Simulation summary

vdW-DF-cx run on BiGeTe3 (P-31m, trigonal) finished: energy of exfoliation = 21.0 meV/Å^2, monolayer ionization potential = 5.317 eV, net magnetic moment per unit area of a freestanding monolayer = 0 μB per nm², computed offset of the lowest direct gap above the band gap E_g in a free-standing single layer = 0.24 eV, computed bulk-to-monolayer band-gap widening = 1.05 eV